Q: What does a study of an altermagnet's splitting in HSE06 (with r2SCAN's k-mesh correction) give for ReSrO2F2 [Pc] (remark: from a coarse k-mesh)?
A: The mean altermagnetic splitting in HSE06 is 0.012 eV.

Task: estimate the a study of an altermagnet's splitting in HSE06 (with r2SCAN+U's k-mesh correction) result for MnF2 [Pa-3].
Answer: mean altermagnetic splitting in HSE06 0.011 eV

Q: What does a study of an altermagnet's splitting in HSE06 (with r2SCAN's k-mesh correction) give for MnGeO4 [I41md] (remark: from a coarse k-mesh)?
A: The mean altermagnetic splitting in HSE06 is 0.051 eV.

Task: estimate the a study of an altermagnet's splitting in HSE06 (with r2SCAN+rVV10's k-mesh correction) result for SnMnN2 [Pna21].
Answer: mean altermagnetic splitting in HSE06 0.022 eV

Q: What does a study of an altermagnet's splitting in HSE06 (with r2SCAN+rVV10's k-mesh correction) give for RbRu2O5(OH) [Cm]?
A: The mean altermagnetic splitting in HSE06 is 0.102 eV.

Q: What does a test of r2SCAN's magnetic order (no splitting calculated) give for RuGdCa2O6 [C2/m]?
A: The mean altermagnetic splitting in HSE06 is 0.000 eV.

Q: What does a study of an altermagnet's splitting in HSE06 (with r2SCAN+rVV10's k-mesh correction) give for CsCoO2 [I-42d] (remark: from a coarse k-mesh)?
A: The mean altermagnetic splitting in HSE06 is 0.013 eV.

Q: What does a study of an altermagnet's splitting in HSE06 (with r2SCAN+U+rVV10's k-mesh correction) give for FeCl3 [R-3c] (remark: from a coarse k-mesh)?
A: The mean altermagnetic splitting in HSE06 is 0.032 eV.

Q: What does a study of an altermagnet's splitting in HSE06 (with r2SCAN+rVV10's k-mesh correction) give for OsO2F [C2]?
A: The mean altermagnetic splitting in HSE06 is 0.160 eV.

Q: What does a test of r2SCAN+U+rVV10's magnetic order (no splitting calculated) give for VF4 [I41md]?
A: The mean altermagnetic splitting in HSE06 is 0.000 eV.

Q: What does a study of an altermagnet's splitting in HSE06 (with r2SCAN's k-mesh correction) give for ZnCu2La2Ba2SiO10 [Fmm2] (remark: from a coarse k-mesh)?
A: The mean altermagnetic splitting in HSE06 is 0.108 eV.

Q: What does a test of r2SCAN's magnetic order (no splitting calculated) give for RuFeSr2O6 [P4/mbm]?
A: The mean altermagnetic splitting in HSE06 is 0.000 eV.

Task: estimate the a study of an altermagnet's splitting in HSE06 (with r2SCAN's k-mesh correction) result for BaRu2O6 [F222].
Answer: mean altermagnetic splitting in HSE06 0.036 eV

Q: What does a study of an altermagnet's splitting in HSE06 (with r2SCAN's k-mesh correction) give for rhombohedral FeBiO3 [R3c]?
A: The mean altermagnetic splitting in HSE06 is 0.057 eV.

Q: What does DFT-HSE06 give for ScMnO2F [Cc]?
A: The mean altermagnetic splitting in HSE06 is 0.051 eV.

Q: What does a test of r2SCAN's magnetic order (no splitting calculated) give for AlRuO4 [P21/c]?
A: The mean altermagnetic splitting in HSE06 is 0.000 eV.

Task: estimate the a test of r2SCAN+U+rVV10's magnetic order (no splitting calculated) result for WOCl2 [P42/mcm].
Answer: mean altermagnetic splitting in HSE06 0.000 eV

Task: estimate the a study of an altermagnet's splitting in HSE06 (with r2SCAN's k-mesh correction) result for BaCuF5 [C2/c].
Answer: mean altermagnetic splitting in HSE06 0.026 eV

Task: estimate the a study of an altermagnet's splitting in HSE06 (with r2SCAN's k-mesh correction) result for RuLiO3 [R3c].
Answer: mean altermagnetic splitting in HSE06 0.086 eV

Task: estimate the a test of r2SCAN+U+rVV10's magnetic order (no splitting calculated) result for Cs2CrCl4F2 [C2/m].
Answer: mean altermagnetic splitting in HSE06 0.000 eV

Q: What does a study of an altermagnet's splitting in HSE06 (with r2SCAN's k-mesh correction) give for La4Co4O11 [Pm]?
A: The mean altermagnetic splitting in HSE06 is 0.012 eV.

Q: What does a test of r2SCAN+U's magnetic order (no splitting calculated) give for CuNiO(SO4) [P-1]?
A: The mean altermagnetic splitting in HSE06 is 0.000 eV.

Q: What does a test of r2SCAN's magnetic order (no splitting calculated) give for KCrO2 [R-3m]?
A: The mean altermagnetic splitting in HSE06 is 0.000 eV.

Q: What does a test of r2SCAN+U+rVV10's magnetic order (no splitting calculated) give for CrMoBr6 [P42/m]?
A: The mean altermagnetic splitting in HSE06 is 0.000 eV.